Crystal, Space group, Case, Method, Remark, Result
Eu, P63/mmc, "(0001) surface, 12.2 Å thin film", PBEsol, -, E_surf 0.62 J/m²
Ca4O3F2, C2/m, -, r2SCAN+D4, -, average volume per atom 15.2 Å³ per atom
Ge3AsP2, C2/m, "point defect Al_Ge (next to 1 Ge and 3 P), 1 in every 18 substituted", HSE06+D3(BJ), -, calculated largest eigenvalue gap in the neighborhood of the Fermi level 0.886 eV; calculated energy of the lowest unoccupied state relative to the highest occupied state 0.000 eV
Pd3Ag, P63/mmc, "(0001) surface, 6.9 Å film", MACE-MPA-0 (machine-learned potential), -, E_surf 1.14 J/m²
SrCa5S6, C2/m, "(010) surface, 18.1 Å film", HSE06, -, calculated E_gap 2.95 eV
PdNiGe2, P21/m, "(010) surface, 3.5 Å film", MACE-MPA-0 (machine-learned potential), -, E_surf 0.89 J/m²
Mn3N2, R-3c, "(0001) surface, 9.1 Å thin film", r2SCAN, -, magnetization M 1.67 μB per atom
Ca2MnIr4P3, P-4m2, -, HSE06, not the ground state, density of states N(E) averaged over approximately EF ± 0.4 eV 0.331 states/eV per atom; spin polarization ratio near the Fermi energy 7.21 %; largest local spin magnetic moment μ_spin 4.103 Bohr magnetons
RuCrP2, Pmc21, "(010) surface, 12.2 Å film", vdW-DF3-opt1, -, density of states N(E) averaged over approximately EF ± 0.2 eV 0.999 states/eV per atom
Rb2SrSn2Se4, C2/m, -, PBEsol, -, bulk modulus B 22 GPa
BaPtN, P42/mmc, "point defect O_i (q = 0), supercell size: 24 atoms", r2SCAN, -, maximum change in position of a host atom 0.205 angstrom
YScZn6, P4/mmm, "point defect Y_Sc (q = 0), supercell size: 32 atoms", HSE03, -, density of states N(E) averaged over approximately EF ± 0.4 eV 0.260 states/eV per atom